Simulation summary

Y2TiAl3 (R-3m), wavelength: 555, thickness: 10
functional: PBEsol, for the best-conducting or the mean polarisation
remark: above a zero of ε1 at 0.27 eV that is too damped to count
first plasmon energy Ep (best-conducting or mean polarisation): 14.01 eV

orthorhombic Nb3Na2RbO9 (Pmc21, #26)
functional: DD-r²SCANH with spin-orbit coupling
calculated Eg: 4.2 eV

orthorhombic BiLi2 (Cmcm, #63)
functional: r²SCAN+rVV10
flat-surface absorptance averaged over the solar spectrum: 53 %
plasmonic quality factor −ε1/ε2 at 633 nm: 0.00
633 nm reflectivity: 50 %

HfSnS3 (Pnma)
functional: r²SCAN+rVV10
magnetization M: 0.0 Bohr magnetons per atom